First-principles data

According to r²SCAN-D4//ωB97X-D3(BJ), the gas-phase dissociative ionization e⁻ + SiMe2(NMe2)2 → SiMe2(NMe2) + NMe2⁺ + 2 e⁻ (remark: not checked against measurements; a ground state's spin is unsure; the ion is taken intact, though it has a lower isomer) has a thermochemical threshold energy at 0 K of 12.33 eV.
At the B2GP-PLYP-D3(BJ)//ωB97X-D3(BJ) level, the gas-phase reaction e + ZrI$_3$ → ZrI$_2$ + I⁺ + 2e (remark: not checked against measurements; includes a large, rough spin-orbit shift) shows a thermochemical threshold energy at 0 K of 14.14 eV.
At the B2GP-PLYP-D3(BJ)//ωB97X-D3(BJ) level, the gas-phase dissociative ionization e⁻ + FeCl(CO)3 → FeCl(CO)2 + CO⁺ + 2 e⁻ (remark: not checked against measurements; a ground state's spin is unsure; spin-contaminated) shows a thermochemical threshold energy at 0 K of 15.48 eV.
At the ωB97M-V//ωB97X-D3(BJ) level, the gas-phase dissociative electron attachment e⁻ + Al(iBu)Cl2 → AlCl2 + iBu⁻ (remark: not checked against measurements) shows a thermochemical threshold energy at 0 K of 3.45 eV.
According to PBE0-D3(BJ)//ωB97X-D3(BJ), the gas-phase DEA channel MnO(OH)$_2$ + e⁻ → MnO(OH) + OH⁻ (remark: not checked against measurements) has a thermochemical threshold energy at 0 K of 1.56 eV.
At the PBE0-D3(BJ)//ωB97X-D3(BJ) level, the gas-phase electron collision with CH$_2$=NH that yields a singly charged atomic hydrogen cation, neutral HCNH and 2 free electrons (parent molecule: methanimine) shows a thermochemical threshold energy at 0 K of 17.56 eV.
At the r²SCAN-D4//ωB97X-D3(BJ) level, the gas-phase ion-pair dissociation e⁻ + MoCl$_2$(OH) → MoCl(OH)⁺ + Cl⁻ + e⁻ (remark: not checked against measurements) shows a thermochemical threshold energy at 0 K of 8.46 eV.
According to CCSD(T)//ωB97X-D3(BJ), dissociative electron attachment to gas-phase NbF$_2$Cl yielding F⁻ and NbFCl (remark: not checked against measurements) has a thermochemical threshold energy at 0 K of 2.52 eV.